indium monobismuthide [Immm, no. 71] by r²SCAN+rVV10 → reflectivity at 450 nm 82 %, reflectivity at 550 nm 80 %, reflectivity at 633 nm 78 %, reflectivity at 650 nm 77 %
Sr2Pd6GaP [R-3m] by r2SCAN meta-GGA → reflectivity at 450 nm 49 %, reflectivity at 550 nm 49 %, reflectivity at 633 nm 50 %, reflectivity at 650 nm 50 %
Ir8Mg [I4/mmm, no. 139] by r2SCAN meta-GGA → reflectivity at 450 nm 67 %, reflectivity at 550 nm 70 %, reflectivity at 633 nm 72 %, reflectivity at 650 nm 72 %
CCa2Co2Si [Immm, no. 71] by r2SCAN meta-GGA → reflectivity at 450 nm 49 %, reflectivity at 550 nm 42 %, reflectivity at 633 nm 42 %, reflectivity at 650 nm 43 %
NbTa2W [P4/mmm, no. 123] by r2SCAN meta-GGA → reflectivity at 450 nm 49 %, reflectivity at 550 nm 46 %, reflectivity at 633 nm 50 %, reflectivity at 650 nm 52 %
ordered Hf2In0.5Al0.5N [P-6m2, no. 187] by r2SCAN meta-GGA → reflectivity at 450 nm 56 %, reflectivity at 550 nm 47 %, reflectivity at 633 nm 50 %, reflectivity at 650 nm 50 %
AlBaCa2 [P4mm, no. 99] by r2SCAN meta-GGA → reflectivity at 450 nm 45 %, reflectivity at 550 nm 59 %, reflectivity at 633 nm 67 %, reflectivity at 650 nm 68 %
Al2Au6In2Sr [C2/m, no. 12] by r2SCAN meta-GGA → reflectivity at 450 nm 66 %, reflectivity at 550 nm 70 %, reflectivity at 633 nm 71 %, reflectivity at 650 nm 71 %
TiMnNiAl [F-43m] by r2SCAN meta-GGA → reflectivity at 450 nm 51 %, reflectivity at 550 nm 47 %, reflectivity at 633 nm 60 %, reflectivity at 650 nm 62 %
Er5S7 [C2/m, no. 12] by r2SCAN meta-GGA → reflectivity at 450 nm 19 %, reflectivity at 550 nm 15 %, reflectivity at 633 nm 14 %, reflectivity at 650 nm 14 %
Au2SbSr [Cmcm, no. 63] by r2SCAN meta-GGA → reflectivity at 450 nm 55 %, reflectivity at 550 nm 49 %, reflectivity at 633 nm 47 %, reflectivity at 650 nm 47 %
AlHf3Pt12 [P4/mmm, no. 123] by r2SCAN meta-GGA → reflectivity at 450 nm 60 %, reflectivity at 550 nm 57 %, reflectivity at 633 nm 60 %, reflectivity at 650 nm 60 %